With DFT (LDA), we obtain for ScVAl2Sb2 [F222, orthorhombic] a mean density of states in a window of roughly ±0.4 eV centred on EF of 0.618 states/eV per atom. With DFT-PBE, we obtain for a neutral S-on-Pt antisite defect (site 2 of 2) in Pt3S2Se4 [C2/m, monoclinic] (supercell size: 27 atoms) a mean density of states in a window of roughly ±0.4 eV centred on EF of 0.238 states/eV per atom. With optB88-vdW, we obtain for Pd replacing Ru in RuNiAl2 [P4/mmm, tetragonal] (dopant: Pd, 12.5%) a mean density of states in a window of roughly ±0.4 eV centred on EF of 0.312 states/eV per atom. With DFT-r2SCAN, we obtain for Au substituting for Ru (next to 4 Co, 4 Nb and 4 Ru) in Nb2Ru3Co3 [P-4m2] (8.33% Au) a mean density of states in a window of roughly ±0.4 eV centred on EF of 0.936 states/eV per atom. With DFT-PBEsol, we obtain for a neutral B interstitial in CoSO [P3m1, trigonal] (supercell size: 27 atoms) a mean density of states in a window of roughly ±0.4 eV centred on EF of 0.626 states/eV per atom. With PBEsol+D3, we obtain for InBAs2 [P-4m2, tetragonal] a mean density of states in a window of roughly ±0.4 eV centred on EF of 0.091 states/eV per atom. Calculations on a neutral In vacancy (4-fold site) in In3Te4 [Fd-3m] (28-atom cell) with r²SCAN+D3(BJ)-ATM (remark: doubtful) yield a mean density of states in a window of roughly ±0.4 eV centred on EF of 0.138 states/eV per atom. With DFT-PBEsol, we obtain for a neutral Ni-on-Se antisite defect in NiSe2 [Pa-3, cubic] (supercell size: 24 atoms) a mean density of states in a window of roughly ±0.4 eV centred on EF of 0.690 states/eV per atom. With DFT-r2SCAN, we obtain for In replacing Sn in CdSnAs2 [R-3m, rhombohedral] (1 of 7 replaced) a mean density of states in a window of roughly ±0.4 eV centred on EF of 0.481 states/eV per atom. Calculations on bcc Ta with DFT-r2SCAN yield a mean density of states in a window of roughly ±0.4 eV centred on EF of 1.260 states/eV per atom. With DFT-PBE, we obtain for a neutral Ge monovacancy (next to 4 Ge) in Ge2Sn [P-3m1, trigonal] (supercell size: 24 atoms) a mean density of states in a window of roughly ±0.4 eV centred on EF of 0.322 states/eV per atom. Calculations on YFePt4 [P-6m2, hexagonal] with DFT-PBEsol yield a mean density of states in a window of roughly ±0.4 eV centred on EF of 0.977 states/eV per atom, a spin polarization near the Fermi level of -27.25 % and a highest spin magnetic moment among all atomic sites of 2.645 Bohr magnetons. Calculations on ZrTaNbGa9 [Cm, monoclinic] with DFT-PBEsol yield a mean density of states in a window of roughly ±0.4 eV centred on EF of 0.219 states/eV per atom and a ZrTa2Ga9–ZrNb2Ga9 mixing energy (C2/m endmembers as reference) of -0.452 meV per atom. Calculations on Mg substituting for Cd in Ag5CdSn2 [Pmm2] (1 in 4) with r²SCAN+D3(BJ) yield a mean density of states in a window of roughly ±0.4 eV centred on EF of 0.245 states/eV per atom. With BLYP, we obtain for θ-TaN [P-6m2, hexagonal] a mean density of states in a window of roughly ±0.4 eV centred on EF of 0.059 states/eV per atom. Calculations on Cd replacing Tl in TlIn [R-3m, rhombohedral] (dopant: Cd, 25%) with DFT-PBE yield a mean density of states in a window of roughly ±0.4 eV centred on EF of 0.499 states/eV per atom. Calculations on HfZrN2 [P-1, triclinic] with DFT-r2SCAN yield a mean density of states in a window of roughly ±0.4 eV centred on EF of 0.308 states/eV per atom. Calculations on a neutral Te-on-Cd antisite in CdSn2Te3 [P-3m1] (24-atom cell) with DFT-PBEsol (remark: doubtful) yield a mean density of states in a window of roughly ±0.4 eV centred on EF of 0.331 states/eV per atom. With LDA (VWN), we obtain for Sn replacing Hf in rock-salt HfN (dopant: Sn, 25%) (remark: doubtful) a mean density of states in a window of roughly ±0.4 eV centred on EF of 0.348 states/eV per atom. Calculations on Sn replacing As (site 2 of 2) in TiP-type ZrAs (1 of 16 replaced) with DFT-r2SCAN yield a mean density of states in a window of roughly ±0.4 eV centred on EF of 0.351 states/eV per atom. Calculations on Mo2CuAl5 [P4/mmm] with PW91 yield a mean density of states in a window of roughly ±0.4 eV centred on EF of 0.175 states/eV per atom. With DFT-PBEsol, we obtain for VMoB4 [Pmmm, orthorhombic] a mean density of states in a window of roughly ±0.4 eV centred on EF of 0.446 states/eV per atom. With DFT-r2SCAN, we obtain for Bi replacing Se in a sheet of HfNbSeSTe2 (1 of 6 replaced) a mean density of states in a window of roughly ±0.4 eV centred on EF of 0.432 states/eV per atom. Calculations on a neutral Te monovacancy (site 3 of 3) in Hf2ZrSe3Te3 [P3m1, trigonal] (supercell size: 36 atoms) with DFT-r2SCAN yield a mean density of states in a window of roughly ±0.4 eV centred on EF of 0.274 states/eV per atom. Calculations on a neutral V-on-Nb antisite in VNbO4 [I41md] (36-atom cell) with DFT-PBEsol yield a mean density of states in a window of roughly ±0.4 eV centred on EF of 0.422 states/eV per atom, a spin polarization near the Fermi level of 80.68 %, a total spin magnetic moment of the cell of 12 Bohr magnetons and a highest spin magnetic moment among all atomic sites of 1.289 Bohr magnetons. Calculations on Pt replacing Cu in Co2NiCu [Pmm2, orthorhombic] (dopant: Pt, 12.5%) with DFT-PBEsol yield a mean density of states in a window of roughly ±0.4 eV centred on EF of 1.079 states/eV per atom, a spin polarization near the Fermi level of -68.54 %, a total spin magnetic moment of the cell of 32.27 Bohr magnetons and a highest spin magnetic moment among all atomic sites of 1.754 Bohr magnetons. With DFT-PBE, we obtain for ZrAs2 [Pnma] a mean density of states in a window of roughly ±0.4 eV centred on EF of 0.189 states/eV per atom. With DFT-PBEsol, we obtain for SrYCoO4 [I4mm, tetragonal] a mean density of states in a window of roughly ±0.4 eV centred on EF of 0.273 states/eV per atom. Calculations on Ag replacing Re in Re2C [P63/mmc, hexagonal] (dopant: Ag, 25%) with DFT-PBE yield a mean density of states in a window of roughly ±0.4 eV centred on EF of 0.532 states/eV per atom. Calculations on Y replacing Hf (next to 6 Si and 4 Ta) in HfTaSi [Amm2, orthorhombic] (dopant: Y, 8.33%) with DFT-PBE (remark: doubtful: the average over energy may be far from the value at the Fermi level itself, and can even change the other way) yield a mean density of states in a window of roughly ±0.4 eV centred on EF of 0.679 states/eV per atom. Calculations on Sn2GeSi [R3m, rhombohedral] with vdW-DF2 yield a mean density of states in a window of roughly ±0.4 eV centred on EF of 0.045 states/eV per atom. Calculations on RhAl3 [Pm-3m, cubic] with DFT-PBE yield a mean density of states in a window of roughly ±0.4 eV centred on EF of 0.309 states/eV per atom.